Formula; Space group; Case; Theory; Result
Ba2TiTaO6; Fm-3m; W substituting for Ta, 1 in 4; LDA; mean density of states in a window of roughly ±0.4 eV centred on EF 0.238 states/eV per atom
TiSnPt2Se8; P-1; Sb replacing Se (SbSe) (site 4 of 4), 1 of 16 replaced; LDA; mean density of states in a window of roughly ±0.4 eV centred on EF 0.318 states/eV per atom
Mg2Rh6C; Fm-3m; -; HSE06; mean density of states in a window of roughly ±0.4 eV centred on EF 0.502 states/eV per atom
Hf5Te4; I4/m; -; vdW-DF3-opt2; mean density of states in a window of roughly ±0.4 eV centred on EF 0.592 states/eV per atom
GdFe2; Fd-3m; neutral C interstitial, 24-atom cell; PBEsol; "mean density of states in a window of roughly ±0.4 eV centred on EF 1.130 states/eV per atom; spin polarisation near the Fermi level -27.74 %; total spin magnetic moment of the cell 78.3 Bohr magnetons; maximum local spin moment 6.788 Bohr magnetons"
Co2ZrSi2; I4/mmm; -; r2SCAN-L; mean density of states in a window of roughly ±0.4 eV centred on EF 0.559 states/eV per atom
Be12Au; I4/mmm; -; r2SCAN+SOC; mean density of states in a window of roughly ±0.4 eV centred on EF 0.221 states/eV per atom
Fe6GaGe; P4/mmm; Si substituting for Ge, 1 in 4; optB88-vdW; "mean density of states in a window of roughly ±0.4 eV centred on EF 0.686 states/eV per atom; spin polarisation near the Fermi level -47.06 %; total spin magnetic moment of the cell 53.36 Bohr magnetons; maximum local spin moment 2.308 Bohr magnetons"